Computed values

[GLLB-SC] TlHF2 in R-3m, -0.5% uniaxial strain along [0001]: calculated band gap E_g = 7.19 eV
[GGA-PBEsol] Mg3ZrRh4 in P4/mmm, tetragonal: calculated band gap E_g = 0.00 eV